| formula | system | method | remark | kB T² d ln k_des/dT for molecular desorption at 250 °C [eV] | log10(A_des / s⁻¹) for molecular desorption at 250 °C | log10(k_des/s⁻¹) for molecular desorption at 150 °C | log10(k_des/s⁻¹) for molecular desorption at 250 °C | log10(k_des/s⁻¹) for molecular desorption at 350 °C | log10(k_des/s⁻¹) for molecular desorption at 450 °C |
|---|---|---|---|---|---|---|---|---|---|
| a-SiO₂ with a surface OH coverage of 4.1 per nm² | MoCl5 adsorbed, A = 1.45 nm² per cell | transition-state theory on r2SCAN+rVV10 | not checked against measurements; one patch of a glass that a learned potential made; the slab has a lower form | 0.99 | 17.9 | 6.1 | 8.3 | 9.9 | 10.9 |